DFT results

crystal & space group & theory & result & measured \\
\hline
BaO2 & Cmcm & r2SCAN & static dielectric constant 7.8 & BaO2 (C11, I4/mmm): static permittivity = 10.7 (at 2 MHz) \\
Ba$_3$SSe$_2$ & #164 & LDA & mean electron effective mass 0.42 electron masses & - \\